Compound & Symmetry & System & Theory & Remark & net unpaired spin inside the atomic Voronoi polyhedron [electrons] \\
\hline
monoclinic HfO$_{2}$ & P2$_{1}$/c & substitutional barium impurity at the hafnium site complexed with a substitutional sulfur impurity at the oxygen site (Ba$_\text{Hf}$–S$_\text{O}$), charge -1, spin 1/2, on the O site with 3 Hf at a mean 2.08 Å, about C1 symmetry, nucleus: Hf with 6 O at 2.00 to 2.22 Å and 1 S at 2.51 Å, 2.51 Å from the atom with the most spin & r2SCAN on HSE06 geometries & this charge is never the stable one & 0.003 \\